DFT results

PET-OMAD-S (machine-learned potential) run on HfPb2GeO8 (space group Cmmm) (remark: without LO-TO splitting) finished: highest-frequency Γ mode without LO–TO splitting = 709 1/cm
HSE run on LaHfNi2Ge2 (space group P-3m1) finished: mean atomic volume = 18 Å3/atom
r²SCAN run on Pb2AlTaO6 (space group Fm-3m) finished: harmonic mean of the directional hole effective masses = 0.464 m_e, maximum zone-centre vibrational frequency of the computational cell = 835.7 1/cm
GGA-PBEsol run on AgMgInSe3 (space group Cm) finished: minimum optical phonon frequency ω_min at the Γ point (imaginary modes negative) = 29.26 1/cm, orientation-averaged phonon thermal conductivity at 300 K = 1.620 W m-1 K-1, average lattice thermal conductivity of the isotopically pure crystal at 300 K = 1.630 W m-1 K-1
r2SCAN+rVV10 run on YMnIrGe2 (space group F222) finished: computed bandgap = 0.0 eV
BEEF-vdW run on Fr3CsPt2H4 (space group Amm2) finished: mean atomic volume = 30 Å3/atom
r²SCAN run on TaRu3 (space group P6_3/mmc) finished: minimum optical phonon frequency ω_min at the Γ point (imaginary modes negative) = 48.28 1/cm
HISS run on α-B, (0001) plane strained biaxially by +1.2% finished: computed bandgap = 2.5 eV [experiment: unstrained B (phase not stated): band gap = 1.6 eV (298 K, indirect)]
DFT-LDA run on Sc4Bi2AsTe (space group Cmmm) finished: E_f = -1.1 eV/atom
PET-OMat-S (machine-learned potential) run on MgRuIrSn (space group F-43m) finished: aggregate compressional wave velocity V_P = 5.044 km s⁻¹, transverse wave speed c_T in a polycrystalline solid = 2.796 km s⁻¹, Debye characteristic temperature from elastic data = 368.5 K
GGA-PBEsol run on MgCN2 (space group P63/mmc), +2.25% shear strain between [1-100] and [0001] finished: minimum optical phonon frequency ω_min at the Γ point (imaginary modes negative) = 33.71 1/cm, relative permittivity ε_r (electronic contribution, averaged over directions) = 3.422, directionally averaged long-wavelength refractive index = 1.850
GGA-PBEsol run on Fr2AsCl5 (space group I4mm), (001) plane strained biaxially by -0.75% finished: minimum optical phonon frequency ω_min at the Γ point (imaginary modes negative) = 29.72 1/cm, relative permittivity ε_r (electronic contribution, averaged over directions) = 3.023, directionally averaged long-wavelength refractive index = 1.739, birefringence (n_e − n_o) = -0.124